Simulation summary

[optB88-vdW] GaScSeTe2 (R-3m): DOS within ~0.2 eV of EF = 0.343 states/eV per atom
[HSEsol+SOC] ZrPtPd2 (P4/mmm): DOS within ~0.2 eV of EF = 0.171 states/eV per atom, mean carrier speed at the Fermi energy = 4.063 10⁵ m/s
[r2SCAN meta-GGA] tetragonal Al5 La1 Y4 (P4/mmm, no. 123): DOS within ~0.2 eV of EF = 0.354 states/eV per atom
[DFT (PBEsol)] trigonal Ge5 Sn1 (P3m1, no. 156), at p = 6 GPa: DOS within ~0.2 eV of EF = 0.044 states/eV per atom
[r2SCAN meta-GGA] tetragonal Co2 Ni1 Ta1 (P4/mmm, no. 123), keeping the TaRh2Ni lattice: DOS within ~0.2 eV of EF = 0.343 states/eV per atom, mean carrier speed at the Fermi energy = 3.185 10⁵ m/s, spin polarisation near the Fermi level = -66.88 %, maximum local spin moment = 0.862 μB
[r2SCAN meta-GGA] tetragonal Ir1 Mg2 Si2 (P4/mbm, no. 127): DOS within ~0.2 eV of EF = 0.140 states/eV per atom
[HISS] cubic Pb1 Sc3 (Pm-3m, no. 221): DOS within ~0.2 eV of EF = 1.750 states/eV per atom, mean carrier speed at the Fermi energy = 2.507 10⁵ m/s
[SG4] tetragonal Mo1 N1 Ti1 (P4/nmm, no. 129), keeping the HfMoN lattice: DOS within ~0.2 eV of EF = 0.632 states/eV per atom
[HSE06 hybrid DFT] tetragonal Al1 Sc1 Zr2 (P4mm, no. 99): DOS within ~0.2 eV of EF = 0.743 states/eV per atom, mean carrier speed at the Fermi energy = 3.222 10⁵ m/s
[r2SCAN+rVV10] hexagonal Ir1 Rh2 Zn3 Zr3 (P-62m, no. 189): DOS within ~0.2 eV of EF = 0.743 states/eV per atom
[r2SCAN meta-GGA] monoclinic Ag2 Cu1 Sn1 (P2/m, no. 10), keeping the Ag2CuAl lattice: DOS within ~0.2 eV of EF = 0.269 states/eV per atom, mean carrier speed at the Fermi energy = 10.61 10⁵ m/s, direction-averaged Drude plasma frequency = 8.158 eV, direction-averaged resistivity scaling figure of merit (ρ0λ) = 9.172 10⁻¹⁶ Ω m²
[HSE06 hybrid DFT] hexagonal Cd5 La1 (P6/mmm, no. 191), keeping the LaAg5 lattice: DOS within ~0.2 eV of EF = 0.342 states/eV per atom